Computed values

Within r2SCAN+rVV10, H2 adsorbed on a full inhibitor layer of butyltrihydroxysilane (bound by Si(nBu)(OH)3 → SiC4H11O3* + H*; 2.8 per nm²) on methylated amorphous SiO₂ with 2.8 Si-CH₃/nm² and 1.4 OH/nm² (model of SiOCH) (in-plane cell area 1.45 nm²) (remark: one patch of a glass that a learned potential made; the slab may have a lower form) is found to have a shortest distance from the molecule's H to the surface's O of 2.58 Å and an adsorbate net charge from Bader analysis of 0.00 e.